## LaCuCoP2 (No. 119), Lu substitutional on La (LuLa), sublattice concentration 1/5
DFT (PBEsol) results
lattice parameter along the a axis: 3.922 Å
cell parameter along the c axis: 9.663 Å
mean dopant–neighbour distance over the 16 closest atoms: 3.044 Å
relative change in mean atomic volume: -3.190 %

## InAl2P2As(1 0 0) (No. 119), 4.0 Å slab
HSE06 hybrid DFT results
E_vac − E_VBM: 5.99 eV

## AuAsTe (No. 12)
r²SCAN+D3(BJ) results
D(E) averaged from about 0.2 eV below to about 0.2 eV above E_F: 0.250 states/eV per atom

## Ca3MgO4 (No. 47), Zn substitutional on Mg (ZnMg), sublattice concentration 1/4
r2SCAN meta-GGA results
lattice parameter along the a axis: 3.283 Å
lattice constant b: 4.712 Å
cell parameter along the c axis: 6.593 Å
mean dopant–neighbour distance over the 6 closest atoms: 2.316 Å
relative change in mean atomic volume: 0.032 %

## Mg2AuAg (No. 225), Cd substitutional on Mg (CdMg), sublattice concentration 1/16
DFT (PBEsol) results
substitution energy: 0.51 eV

## D022 MoNi3(1 0 0), 7.1 Å slab
vdW-DF3-opt2 results
remark: doubtful: it includes the strain energy of another functional's geometry
surface energy σ: 2.89 J/m^2

## WCoGe2Si2 (P4/mmm)
GAM results
enthalpy of formation: -0.45 eV/atom

## Mg2AgGaSe2S2 (No. 42)
DFT-LDA results
volume: 22.7 A^3/atom

## Au6Cu (No. 139)
r2SCAN meta-GGA results
remark: doubtful: the cells may differ in a second way, such as a distortion that only some of them made, so their differences needn't come from the stated change
theoretical density: 17.70 g/cc
average nearest-neighbor distance: 2.802 Å
lattice parameter along the a axis: 2.938 Å
cell parameter along the c axis: 27.06 Å
average distance from Au to its 12 nearest neighbors: 2.893 Å

## Sr2Au3Ga6 (No. 157), neutral Ga vacancy (VGa) (3-fold site), 33-atom host supercell
HSE12s results
D(E) averaged from about 0.4 eV below to about 0.4 eV above E_F: 0.347 states/eV per atom

## In3Te4 (No. 166), Cd substitutional on In (CdIn) (site 1 of 2), sublattice concentration 1/12
PET-OMAD-S (machine-learned potential) results
remark: doubtful: it includes the strain energy of another functional's geometry
substitution energy: 0.13 eV

## Pd2AgTe4 (No. 141), Se substitutional on Te (SeTe), sublattice concentration 1/16
r2SCAN meta-GGA results
D(E) averaged from about 0.4 eV below to about 0.4 eV above E_F: 0.536 states/eV per atom

## Pb6STe5 (No. 164)
DFT (PBEsol) results
volume: 32.0 A^3/atom

## Cu2ZnI4 (No. 121), neutral I vacancy (VI), 35-atom supercell, referenced to the pure elements
HSE06 hybrid DFT results
remark: doubtful: it includes the strain energy of another functional's geometry
E_f: 3.04 eV

## CuGa5Te8 (No. 5), Sb substitutional on Te (SbTe) (site 1 of 4), sublattice concentration 1/24
HSE06 hybrid DFT results
remark: doubtful: it includes the strain energy of another functional's geometry
substitution energy: 1.12 eV

## Zr2PdAl3 (No. 166), Nb substitutional on Zr (NbZr), sublattice concentration 1/8
PET-MAD-S 1.6 (machine-learned potential) results
substitution energy: 0.49 eV